DFT results

- the reaction CH3C(CH)CH* → CH3C(C)CH* + H* on Si-terminated Mo3Si(110): RPBE//rev-vdW-DF2 (remark: not checked against measurements) reaction energy relative to isolated adsorbed species, without coadsorbate interactions 0.46 eV
- adsorbate-free (111) surface of CoSi2 with Si/Co/Si as its top three atomic layers, O atom (in C2H3O; bonded to C, and to Si of the surface) of reacted acetic acid (split into C2H3O (on Co and Si) and OH (on Si)), coverage 0.91 per nm²: r2SCAN on r2SCAN+rVV10 geometries (remark: other products may be lower) ground-state q_Bader(O) -1.33 e, Bader charge on O in the core-hole state, including the charge of the hole -0.83 e, extra electrons in the adsorbate's Bader volumes with the core hole relative to the ground state (overestimate of charge transfer) 0.70